DFT results

r²SCAN gives AgNaK₂F₆ (Fm3̄m) (at the lattice parameters of K₂NaCuF₆) (remark: doubtful: the cells may be in different spin or electronic states, so their differences needn't come from the stated change; without LO-TO splitting) a maximum zone-center phonon frequency (no LO-TO splitting) of 573 cm⁻¹. LDA predicts that Na₃HF₂ (P3̄m1) (remark: without LO-TO splitting) has a maximum zone-center phonon frequency (no LO-TO splitting) of 909 cm⁻¹. EAM (force field) gives gamma-TiCu (P4/nmm) (remark: without LO-TO splitting) a maximum zone-center phonon frequency (no LO-TO splitting) of 267 cm⁻¹. SevenNet-l3i5 (machine-learned potential) predicts that ordered In₀.₂₅Ga₀.₅Al₀.₂₅ (Pmmm) (remark: doubtful: it relaxed to a cell whose proportions differ from the given one's by over 8%; without LO-TO splitting) has a maximum zone-center phonon frequency (no LO-TO splitting) of 206 cm⁻¹. PBEsol predicts that In₂AgCa (R3m) (remark: without LO-TO splitting) has a maximum zone-center phonon frequency (no LO-TO splitting) of 172 cm⁻¹. PBEsol predicts that Al₃PAs₂ (I4̄m2) (biaxially strained by -0.8% in the (110) plane) (remark: without LO-TO splitting) has a maximum zone-center phonon frequency (no LO-TO splitting) of 425 cm⁻¹. PBEsol predicts that AlBN2 (P-4m2) (at 5 GPa) (remark: without LO-TO splitting) has a maximum zone-center phonon frequency (no LO-TO splitting) of 1080 cm⁻¹. EAM (force field) gives Ni₂ZrMg (Fm3̄m) (applied [001]–[110] shear of +2.25%) (remark: without LO-TO splitting) a maximum zone-center phonon frequency (no LO-TO splitting) of 362 cm⁻¹. PBEsol predicts that HfCdCu₂Se₂Te₂ (Fmm2) (biaxially strained by +0.5% in the (001) plane) (remark: without LO-TO splitting) has a maximum zone-center phonon frequency (no LO-TO splitting) of 228 cm⁻¹. PET-OMat-S (machine-learned potential) predicts that PtPdTe4 (P-3m1) (remark: without LO-TO splitting) has a maximum zone-center phonon frequency (no LO-TO splitting) of 183 cm⁻¹. PET-OMat-S (machine-learned potential) gives Ta2AlB (P63/mmc) (remark: without LO-TO splitting) a maximum zone-center phonon frequency (no LO-TO splitting) of 683 cm⁻¹. Stillinger-Weber (force field) predicts that CdZn3Se3Te (Cm) (+3% uniaxial strain along [001]) (remark: without LO-TO splitting) has a maximum zone-center phonon frequency (no LO-TO splitting) of 316 cm⁻¹. PET-OMat-S (machine-learned potential) gives PtHf (Pmma) (remark: without LO-TO splitting) a maximum zone-center phonon frequency (no LO-TO splitting) of 142 cm⁻¹. r²SCAN predicts that CsLaIn2I6 (R3) (-0.8% biaxial strain in the (0001) plane) (remark: without LO-TO splitting) has a maximum zone-center phonon frequency (no LO-TO splitting) of 128 cm⁻¹. r²SCAN predicts that InZrSeS (R3m) (remark: without LO-TO splitting) has a maximum zone-center phonon frequency (no LO-TO splitting) of 309 cm⁻¹. PBEsol gives V₂TiC₂ (Immm) (remark: without LO-TO splitting) a maximum zone-center phonon frequency (no LO-TO splitting) of 709 cm⁻¹. r²SCAN gives CuNiIrBa (R3m) ((0001) biaxial strain, ε∥ = +1.6%, ε⊥ = 0) (remark: without LO-TO splitting) a maximum zone-center phonon frequency (no LO-TO splitting) of 221 cm⁻¹. r²SCAN predicts that SnPd₂Li (Fm3̄m) (remark: without LO-TO splitting) has a maximum zone-center phonon frequency (no LO-TO splitting) of 343 cm⁻¹. r²SCAN gives BaSrLu2Se6 (Cm) (on the lattice of BaSrSc2Se6) (remark: without LO-TO splitting) a maximum zone-center phonon frequency (no LO-TO splitting) of 227 cm⁻¹. PBEsol gives CaAu3Si (I4mm) (remark: without LO-TO splitting) a maximum zone-center phonon frequency (no LO-TO splitting) of 376 cm⁻¹. HSE06 predicts that Cd₄HgSe₄Te (Imm2) (remark: without LO-TO splitting) has a maximum zone-center phonon frequency (no LO-TO splitting) of 187 cm⁻¹. GAM gives CdRbP (P6₃/mmc) (remark: without LO-TO splitting) a maximum zone-center phonon frequency (no LO-TO splitting) of 232 cm⁻¹. r²SCAN predicts that ZnHg₂ (P3̄m1) (remark: doubtful: it relaxed to a cell whose proportions differ from the given one's by over 8%; without LO-TO splitting) has a maximum zone-center phonon frequency (no LO-TO splitting) of 141 cm⁻¹. PBEsol gives Mg₂SiGeAs₄ (I4̄) (remark: without LO-TO splitting) a maximum zone-center phonon frequency (no LO-TO splitting) of 381 cm⁻¹. HSE06 predicts that TaNb2Au6 (R-3m) (at 4 GPa) (remark: without LO-TO splitting) has a maximum zone-center phonon frequency (no LO-TO splitting) of 193 cm⁻¹. r²SCAN gives Sc₄ZnAs₄S (R3m) (remark: without LO-TO splitting) a maximum zone-center phonon frequency (no LO-TO splitting) of 378 cm⁻¹. r²SCAN gives SnGeO4 (I-4m2) (remark: without LO-TO splitting) a maximum zone-center phonon frequency (no LO-TO splitting) of 818 cm⁻¹. HSE06 predicts that ordered Hf₀.₂Zr₀.₈ (Immm) (biaxially strained by +1% in the (010) plane) (remark: without LO-TO splitting) has a maximum zone-center phonon frequency (no LO-TO splitting) of 178 cm⁻¹. HSE06 gives YNbN2 (P63/mmc) (+4.5% biaxial strain in the (0001) plane, other dimensions held) (remark: without LO-TO splitting) a maximum zone-center phonon frequency (no LO-TO splitting) of 639 cm⁻¹. r²SCAN+D4 gives SrCd2O3 (Immm) (remark: without LO-TO splitting) a maximum zone-center phonon frequency (no LO-TO splitting) of 566 cm⁻¹. PET-OMat-S (machine-learned potential) predicts that AuLaGe (P6̄m2) (remark: without LO-TO splitting) has a maximum zone-center phonon frequency (no LO-TO splitting) of 186 cm⁻¹. MACE-MPA-0 (machine-learned potential) gives Mg₄Te₃O (P4̄3m) (remark: without LO-TO splitting) a maximum zone-center phonon frequency (no LO-TO splitting) of 370 cm⁻¹.